Computed values

According to ωB97X-D3(BJ), the transition state of the gas-phase oxidative addition Rh(Me-amd)(CO)2 + GeH4 → RhH(Me-amd)(GeH3)(CO)2 (singlet path; Me-amd: N,N'-dimethylacetamidinate) has an interatomic distance R(Ge-H) of the cleaving bond of 1.70 Å, a MBO(Ge–H) for the breaking bond of 0.56, a length of the forming Rh–Ge bond of 2.65 Å, a Rh–Ge Mayer bond order (forming bond) of 0.47, a length of the forming Rh–H bond of 1.71 Å and a Rh–H Mayer bond order (forming bond) of 0.42.

According to harmonic transition-state theory on RPBE//rev-vdW-DF2, the elementary step AlI3* → AlI2* + I* on CoAl(110) (Al/Co termination, CO precoverage 6.6 nm⁻²) (0.91 nm² cell) (remark: the saddle has no imaginary mode on a rigid slab; the layer rearranges into a higher form than its reference, and a lower one may exist; may be too fast, as any rise to the separated fragments isn't counted) has a log10 of the unblocked reaction probability per gas-surface encounter at 300 °C (no blocking by the layer) of -18.6.

At the ωB97M-V//ωB97X-D3(BJ) level, gaseous In(NH2)(NHtBu)2 (name: amidobis(tert-butylamido)indium) (remark: not checked against measurements) shows a vertical IP of 7.89 eV, an adiabatic ionization energy of 7.33 eV, an electron affinity (adiabatic) of 0.60 eV and a vertical detachment energy (VDE) of the anion of 1.58 eV.

At the transition-state theory on r²SCAN+rVV10 level, an isolated W adatom on Cu(111) whose top layer contains Ti at a fraction of 1/4 (remark: not checked against measurements; the adatom is metastable, as it's lower once it enters or rearranges the surface; the added element's arrangement is assumed) shows a per-path rate constant for hopping in the lowest-barrier direction at 25 °C of 3.2e+10 s⁻¹.